{"compound": "Al2Ga3In3Sb8", "space_group": "R3m, no. 160", "method": "DFT-PBEsol", "polycrystalline shear modulus in the Voigt-Reuss-Hill approximation [GPa]": 24.67, "Hill-averaged Young's modulus [GPa]": 63.15, "C11 [GPa]": 83.59, "C12 [GPa]": 31.96, "C13 [GPa]": 26.70, "C33 [GPa]": 92.26}
{"compound": "AlYCO", "space_group": "R-3m, no. 166", "method": "SevenNet-l3i5+D3(BJ) (machine-learned potential)", "polycrystalline shear modulus in the Voigt-Reuss-Hill approximation [GPa]": 93.46, "Hill-averaged Young's modulus [GPa]": 235.4, "C11 [GPa]": 287.5, "C12 [GPa]": 89.03, "C13 [GPa]": 108.6, "C33 [GPa]": 278.7}
{"compound": "Zn2HgCdSe4", "space_group": "R3m, no. 160", "method": "SevenNet-0 (machine-learned potential)", "polycrystalline shear modulus in the Voigt-Reuss-Hill approximation [GPa]": 14.49, "Hill-averaged Young's modulus [GPa]": 39.50, "C11 [GPa]": 69.74, "C12 [GPa]": 37.39, "C13 [GPa]": 33.78, "C33 [GPa]": 82.82}
{"compound": "InAuCo2", "space_group": "P4/mmm, no. 123", "method": "MACE-MPA-0 (machine-learned potential)", "polycrystalline shear modulus in the Voigt-Reuss-Hill approximation [GPa]": 54.22, "Hill-averaged Young's modulus [GPa]": 143.7, "C11 [GPa]": 199.2, "C12 [GPa]": 97.36, "C13 [GPa]": 120.7, "C33 [GPa]": 157.9}
{"compound": "SrB2C2", "space_group": "P4/mbm, no. 127", "method": "MACE-MPA-0 (machine-learned potential)", "polycrystalline shear modulus in the Voigt-Reuss-Hill approximation [GPa]": 81.41, "Hill-averaged Young's modulus [GPa]": 204.3, "C11 [GPa]": 372.9, "C12 [GPa]": 189.9, "C13 [GPa]": 33.12, "C33 [GPa]": 166.3}
{"compound": "Al2CaAs2", "space_group": "R-3m, no. 166", "method": "PET-OMAD-S (machine-learned potential)", "polycrystalline shear modulus in the Voigt-Reuss-Hill approximation [GPa]": 39.63, "Hill-averaged Young's modulus [GPa]": 97.15, "C11 [GPa]": 123.3, "C12 [GPa]": 27.01, "C13 [GPa]": 31.70, "C33 [GPa]": 104.8}
{"compound": "Ag2CdSiS4", "space_group": "I-42m", "method": "PET-OMat-S (machine-learned potential)", "polycrystalline shear modulus in the Voigt-Reuss-Hill approximation [GPa]": 17.53, "Hill-averaged Young's modulus [GPa]": 47.71, "C11 [GPa]": 72.05, "C12 [GPa]": 49.10, "C13 [GPa]": 49.15, "C33 [GPa]": 74.70}
{"compound": "ZnCdMg4O6", "space_group": "P-3m1, no. 164", "method": "SevenNet-0+D3(BJ) (machine-learned potential)", "polycrystalline shear modulus in the Voigt-Reuss-Hill approximation [GPa]": 74.53, "Hill-averaged Young's modulus [GPa]": 192.2, "C11 [GPa]": 255.9, "C12 [GPa]": 98.25, "C13 [GPa]": 93.86, "C33 [GPa]": 284.9}
{"compound": "Mg3In2O6", "space_group": "R3m", "method": "PET-MAD-S 1.6 (machine-learned potential)", "polycrystalline shear modulus in the Voigt-Reuss-Hill approximation [GPa]": 50.70, "Hill-averaged Young's modulus [GPa]": 135.0, "C11 [GPa]": 217.7, "C12 [GPa]": 137.4, "C13 [GPa]": 76.96, "C33 [GPa]": 198.6}
{"compound": "SnIrNiMn", "space_group": "Pmmm, no. 47", "method": "MACE-MPA-0 (machine-learned potential)", "polycrystalline shear modulus in the Voigt-Reuss-Hill approximation [GPa]": 61.08, "Hill-averaged Young's modulus [GPa]": 162.9, "VRH Poisson's ratio": 0.334, "longitudinal sound velocity vl (polycrystalline) [km/s]": 4.550, "vt (polycrystal) [km/s]": 2.272, "Debye temperature derived from elastic moduli [K]": 308.4}
{"compound": "W3TiSi8", "space_group": "P4/mmm", "method": "PET-OMAD-S (machine-learned potential)", "polycrystalline shear modulus in the Voigt-Reuss-Hill approximation [GPa]": 143.3, "Hill-averaged Young's modulus [GPa]": 343.5, "C11 [GPa]": 321.6, "C12 [GPa]": 135.0, "C13 [GPa]": 98.15, "C33 [GPa]": 408.7}
{"compound": "Ga2Au3Sr", "space_group": "P6/mmm, no. 191", "method": "PET-OMAD-S (machine-learned potential)", "polycrystalline shear modulus in the Voigt-Reuss-Hill approximation [GPa]": 27.27, "Hill-averaged Young's modulus [GPa]": 73.81, "C11 [GPa]": 107.5, "C12 [GPa]": 55.85, "C13 [GPa]": 74.34, "C33 [GPa]": 158.4}